First-principles data

At the DFT-LDA level, a (0 1 0)-oriented surface of CdHg2Se3 (#9) (13.0 Å film) shows an electron affinity χ of 4.90 eV.
At the sX-LDA level, a (1 0 0)-oriented surface of BaCu2HfSe4 (#23) (12.6 Å film) shows an electron affinity χ of 3.98 eV.
At the DFT-LDA level, a (10-10)-oriented surface of Cs2InBiI6 (#148) (10.2 Å film) shows an electron affinity χ of 4.36 eV.
At the HSE12 level, a (1 0 0)-oriented surface of AgCl (#136) (3.5 Å film) shows an electron affinity χ of 2.87 eV. Experimentally, AgCl (Fm-3m) has an electron affinity of 3 eV.